First-principles data

one B atom filling a single Si vacancy 0.4 Å beneath the Sc-terminated (010) facet of ScSi, axes c < a < b; rev-vdW-DF2 (remark: this method missed its lab check on pure metals; run without spin, though it may be magnetic; reference state: run without spin, though it may be magnetic); energy of segregation from the corresponding site 5.4 Å deep to this site (negative if favorable) -0.07 eV
tungsten (Im-3m, No. 229), Ge_W at the unstable stacking fault along the 1/2[11-1] slip path on (112); PBEsol on r²SCAN geometries (remark: not checked against measurements); E_seg at the site nearest the fault plane, negative for binding -1.219 eV
WSi2 (I4/mmm), C on Si's site at the stacking fault on (110), with a shift of 1/4[1-11]; RPBE on r²SCAN geometries (remark: not checked against measurements; a lower structure may be missing); E_seg at the site nearest the fault plane, negative for binding 0.016 eV; segregation energy at the lowest-energy site near the fault (negative = bound) -0.134 eV
germanium (Fd-3m, No. 227), interstitial He atom at a coherent twin interface on the (111) plane, in the q = 0 charge state; r²SCAN (VASP) (remark: not checked against measurements); minimum segregation energy over the fault sites (E_seg < 0 when bound) -0.284 eV